Computed values

1. GaLa2Pt3Zn4 (P-4m2): r²SCAN per-atom electron population of the occupied Zn(3d) states 9.9, centroid of the occupied Zn 3d PDOS (EF = 0) -7.42 eV, per-atom electron population of the occupied Ga(4s) states 1.4, centroid of the occupied Ga 4s PDOS (EF = 0) -6.50 eV, per-atom electron population of the occupied Ga(4p) states 2.7, centroid of the occupied Ga 4p PDOS (EF = 0) -2.96 eV
2. C28H36O2S4Si2 (P-1): r2SCAN+rVV10 per-atom electron population of the occupied O(2p) states 4.5, occupied O 2p band center relative to the valence band maximum -4.93 eV, per-atom electron population of the occupied S(3p) states 3.8, occupied S 3p band center relative to the valence band maximum -4.20 eV
3. Rb2AmTa2O7 (I4/mmm): r²SCAN per-atom electron population of the occupied Ta(5d) states 2.4, centroid of the occupied Ta 5d PDOS (EF = 0) -6.60 eV, per-atom electron population of the occupied O(2p) states 4.9, centroid of the occupied O 2p PDOS (EF = 0) -5.33 eV
4. IrRh3Sn4Sr2 (P-4m2): r²SCAN per-atom electron population of the occupied Rh(4d) states 8.6, centroid of the occupied Rh 4d PDOS (EF = 0) -2.36 eV, per-atom electron population of the occupied Ir(5d) states 8.3, centroid of the occupied Ir 5d PDOS (EF = 0) -2.58 eV, per-atom electron population of the occupied Sn(5s) states 1.4, centroid of the occupied Sn 5s PDOS (EF = 0) -7.87 eV